| Crystal | Symmetry | Theory | Remark | Calculated electronic band gap [eV] |
|---|---|---|---|---|
| rhombohedral Dy2Ir5B2 | #166 | DFT (PBE) | 4f levels left out | 0.00 |